DFT results

r2SCAN meta-GGA predicts that a Zn atom (bonded to 4 O at 1.89 to 1.95 Å) in a-InGaZnO4 (defect-free, quenched sample 1) (remark: such values missed their lab check; a learned potential made the glass) has a ⁶⁷Zn quadrupole coupling C_Q (eQV_zz/h) of -11.8 MHz and an electric field gradient asymmetry parameter of 0.82.